DFT results

Compound, Space group, Method, Result
Cu₃Sn₃S₈, R3̄m, r²SCAN, DOS at the Fermi level (SOC included) 0.26 per eV per atom
BaAgSn₂, Cmcm, r²SCAN, DOS at the Fermi level (SOC included) 0.35 per eV per atom
Hf₂Zr₃N₄, P3̄m1, r²SCAN, DOS at the Fermi level (SOC included) 0.44 per eV per atom; cohesive energy with SOC 7.06 eV per atom
Ti₂MnFePt₂Ga₂, P4̄m2, r²SCAN, DOS at the Fermi level (SOC included) 0.61 per eV per atom
SrAgGaSn₂, I4̄m2, r²SCAN, DOS at the Fermi level (SOC included) 0.24 per eV per atom
Ti2Mn2Ir2GaGe, P-4m2, r²SCAN, DOS at the Fermi level (SOC included) 0.69 per eV per atom
YMnSb₃, Pbcm, r²SCAN, DOS at the Fermi level (SOC included) 0.35 per eV per atom
Tl₂Sn₂Se₃, C2/m, r2SCAN+rVV10, DOS at the Fermi level (SOC included) 0.002 per eV per atom
BiTeO₄, C2/c, r²SCAN, DOS at the Fermi level (SOC included) 0.15 per eV per atom
La4SiBiSe2, P2/m, r2SCAN+rVV10, DOS at the Fermi level (SOC included) 0.31 per eV per atom
Mg3Ni2AuIn3, P-62m, r²SCAN, DOS at the Fermi level (SOC included) 0.25 per eV per atom
La2RhAu, R-3m, r²SCAN, DOS at the Fermi level (SOC included) 0.47 per eV per atom
NiIr2Ga3, P-3m1, r²SCAN, DOS at the Fermi level (SOC included) 0.26 per eV per atom
Yb₂Au, Pnma, r²SCAN, DOS at the Fermi level (SOC included) 2.38 per eV per atom
Zr₂Ni₂Bi, P4/mbm, r²SCAN, DOS at the Fermi level (SOC included) 0.40 per eV per atom
Sr₂Pt₃AlSi₄, P4̄m2, r²SCAN, DOS at the Fermi level (SOC included) 0.35 per eV per atom
TaMn2Pt, P4/mmm, r²SCAN, DOS at the Fermi level (SOC included) 0.48 per eV per atom; cohesive energy with SOC 5.16 eV per atom
Pt6Bi2As, C2/m, r²SCAN, DOS at the Fermi level (SOC included) 0.68 per eV per atom
PdAu₂Sb₄, C2/m, r²SCAN, DOS at the Fermi level (SOC included) 0.48 per eV per atom
Mn2RhPt, I4/mmm, r²SCAN, DOS at the Fermi level (SOC included) 0.98 per eV per atom; cohesive energy with SOC 4.80 eV per atom
IrPd₃, I4/mmm, r²SCAN, DOS at the Fermi level (SOC included) 1.32 per eV per atom
YPd4Sn6, I-42m, r²SCAN, DOS at the Fermi level (SOC included) 0.49 per eV per atom
Tl₃VSb₃Se₈, R3̄m, r2SCAN+rVV10, DOS at the Fermi level (SOC included) 0.23 per eV per atom
BaZn₂SnGe, I4mm, r²SCAN, DOS at the Fermi level (SOC included) 0.18 per eV per atom